First-principles data

Crystal & Space group & Functional & Remark & Formation energy referenced to the Pm phases of In$_2$AlAs$_3$ and Ga$_2$AlAs$_3$ [meV atom⁻¹] \\
\hline
indium gallium aluminum arsenide (InGa$_3$Al$_2$As$_6$) & Pm & r²SCAN+D3(BJ) & doubtful: it includes the strain energy of another functional's geometry & 11.36 \\